Simulation summary

| Compound | Space group | Case | Theory | Remark | Result | observed |
|---|---|---|---|---|---|---|
| (101)-oriented HfTa2Ge2 surface | #127 | 12.5 Å slab | r2SCAN meta-GGA | - | vacuum work function 3.92 eV | - |
| Co2Pt | - | (110) slab, ~7 Å slab cut parallel to the {100} planes of the cubic parent structure | DFT-LDA | - | density of electronic states g(E) within roughly 0.2 eV on either side of the Fermi level 1.153 states/eV per atom; spin polarisation in the vicinity of the Fermi level -61.85 %; maximum local spin moment 1.898 μ_B | - |
| HfTiN2 | #194 | neutral Ti monovacancy (V_Ti), supercell size: 32 atoms | HSE06 hybrid DFT | - | density of electronic states g(E) within roughly 0.4 eV on either side of the Fermi level 0.155 states/eV per atom | - |
| NbO | Pm-3m | Al substituting for Nb, 1 in 12 | GGA-PBEsol | - | density of electronic states g(E) within roughly 0.4 eV on either side of the Fermi level 0.359 states/eV per atom | - |
| Zn2Sn2PBi3 | C2 | - | PET-OMAD-S (machine-learned potential) | - | θ_D from elastic constants 167.8 K | - |
| K2BaThS4 | #10 | Cl-for-S substitution (Cl_S) (next to 2 Ba, 3 K and 1 Th), site fraction 1/16 | HSE06 hybrid DFT | doubtful | net μ_spin per cell 0.000 μ_B; maximum local spin moment 0.000 μ_B | - |
| Ni2AuZn | Pmmn | (100) surface, 8.5 Å film | GAM | doubtful: the cells may differ in a second way, such as a distortion that only some of them made, so their differences needn't come from the stated change | density of electronic states g(E) within roughly 0.2 eV on either side of the Fermi level 0.977 states/eV per atom | - |
| CdZn2Se3 | #11 | free-standing 2D crystal, number of layers: 2 | HSE06+D3 | - | calculated energy band gap 2.82 eV | - |
| SrCaPd2P2 | #25 | - | DFT-LDA | - | density of electronic states g(E) within roughly 0.4 eV on either side of the Fermi level 0.450 states/eV per atom | - |
| Li2HfTiRh2Pb2 | #115 | - | ωB97X | - | median of the optical transition energies 7.766 eV | - |
| Ti3Zn3N | #227 | P-for-N substitution (P_N), site fraction 1/4 | r²SCAN+D3(BJ) | - | density of electronic states g(E) within roughly 0.4 eV on either side of the Fermi level 0.663 states/eV per atom | - |
| B2Mn2Y | I4/mmm | neutral antisite Mn on the Y sublattice, 25-atom supercell | GGA-PBEsol | - | density of electronic states g(E) within roughly 0.4 eV on either side of the Fermi level 0.722 states/eV per atom; spin polarisation in the vicinity of the Fermi level 32.83 %; net μ_spin per cell 12.4 μ_B; maximum local spin moment 3.662 μ_B | - |
| AuBi | - | (110) slab, ~10 Å thick, outermost Au replaced by Cu | r2SCAN meta-GGA | doubtful | density of electronic states g(E) within roughly 0.2 eV on either side of the Fermi level 0.580 states/eV per atom | - |
| Ag2Ga2STe3 | #5 | P-for-Te substitution (P_Te) (site 1 of 2), site fraction 1/12 | HISS | - | calculated largest E_g near the Fermi energy 0.932 eV; calculated E_LUMO − E_HOMO 0.685 eV; net μ_spin per cell 1 μ_B; maximum local spin moment 0.359 μ_B | - |
| gamma-Nb4N3 | - | Li-for-Nb substitution (Li_Nb) (5-fold site), site fraction 1/20 | GGA-PBEsol | - | density of electronic states g(E) within roughly 0.4 eV on either side of the Fermi level 0.417 states/eV per atom | - |
| Ge7C | #25 | - | PET-OMat-S (machine-learned potential) | - | ΔH_f 0.26 eV per atom | - |
| ZrNbV4 | F-43m | Ta substituting for V, 1 in 16 | HSE06 hybrid DFT | - | density of electronic states g(E) within roughly 0.4 eV on either side of the Fermi level 1.181 states/eV per atom | - |
| 4H-Ag | P63/mmc | (11-20) surface, 7.2 Å film | r2SCAN meta-GGA | doubtful | vacuum work function 4.13 eV | Ag (Fm-3m): work function = 4.52 eV |
| Pt3B2 | R-3c | - | r2SCAN meta-GGA | - | density of electronic states g(E) within roughly 0.4 eV on either side of the Fermi level 0.134 states/eV per atom; arithmetic mean of the Voigt and Reuss shear moduli 85.48 GPa; VRH-averaged elastic modulus E 230.8 GPa; elastic tensor component C11 385.1 GPa; elastic tensor component C12 230.0 GPa; elastic tensor component C13 216.5 GPa | - |
| (110)-oriented WRu2Ga surface | #123 | 8.4 Å slab | TM | - | vacuum work function 4.86 eV | - |
| ZrSn2S6 | #162 | - | DFT-LDA | doubtful: it includes the strain energy of another functional's geometry | ΔH_f -0.80 eV per atom | - |
| In5NP4 | #8 | neutral In monovacancy (V_In) (site 2 of 5), supercell size: 30 atoms | M08-SO | doubtful | calculated E_LUMO − E_HOMO 0.000 eV; net μ_spin per cell 0.500 μ_B; maximum local spin moment 0.111 μ_B | - |
| In2SSeTe | Cm | sheet, 2 layers | rev-vdW-DF2 | - | density of electronic states g(E) within roughly 0.2 eV on either side of the Fermi level 0.151 states/eV per atom | - |
| Ti3Cr3CN5 | #156 | P-for-N substitution (P_N) (site 1 of 5), site fraction 1/20 | r2SCAN meta-GGA | not the ground state; doubtful: two programs disagree under PBEsol | spin polarisation in the vicinity of the Fermi level 32.91 %; net μ_spin per cell 32.7 μ_B | - |
| NbRh | P21/m | (001) surface, 9.7 Å film | r2SCAN meta-GGA | - | density of electronic states g(E) within roughly 0.2 eV on either side of the Fermi level 0.745 states/eV per atom | - |
| CsMg4PAs2 | P4/mmm | neutral Cs interstitial, 32-atom cell, from the pure elements | DFT-LDA | doubtful: it includes the strain energy of another functional's geometry | formation energy E_f 2.27 eV | - |
| Mg3Ag12Al | P4/mmm | neutral Al-on-Mg antisite (site 2 of 2), 32-atom cell | r2SCAN meta-GGA | - | density of electronic states g(E) within roughly 0.4 eV on either side of the Fermi level 0.297 states/eV per atom | - |
| Tl2MnSnCl6 | R-3 | (11-20) surface, 11.1 Å film | PBEsol+DMFT | not the ground state | calculated energy band gap 3.17 eV | - |
| ZrTiAg | I4mm | (110) surface, 8.7 Å film | HSE06 hybrid DFT | - | vacuum work function 3.69 eV | - |
| SrTaF7 | P21/m | (010) surface, 7.2 Å film | HSE06 hybrid DFT | - | calculated minimum direct band gap 8.091 eV | - |
| W2FeB2 | #127 | Se-for-B substitution (Se_B), site fraction 1/12 | HISS | - | density of electronic states g(E) within roughly 0.4 eV on either side of the Fermi level 0.334 states/eV per atom; spin polarisation in the vicinity of the Fermi level 12.00 %; net μ_spin per cell 17.39 μ_B; maximum local spin moment 2.781 μ_B | - |
| Ba3Pd7In2 | - | (100) slab, ca. 14 Å thick, in the ordered crystal's own setting, outermost In sites occupied by Al | r2SCAN meta-GGA | doubtful: a label or description may not fit the structure that was computed | vacuum work function 3.33 eV | - |